compound; case; method; remark; O-O bond length [Å]; highest harmonic wavenumber of the defect's atoms, with the host held [cm-1]; mean Bader charge of that O [e]
+2 charged peroxide defect (self-trapped holes) in amorphous indium gallium zinc oxide (In:Ga:Zn = 2:3:1); charge +2, as a peroxide ion, with O bonded to Ga at 1.91 Å, In at 2.29 Å, and O bonded to Ga at 2.10 Å, In at 2.34 Å; DFT (r2SCAN); "a learned potential made the glass; the holes would rather be in the valence band"; 1.501; 865; -0.73